* tetragonal BaNi₂As₂ (001) surface in I4/mmm, terminated by a half-occupied layer of Ba, with As beneath: r2SCAN electron work function 1.21 eV
* YbCd (110) surface in Pm3̄m, YbCd-terminated, with YbCd beneath: r2SCAN electron work function 3.31 eV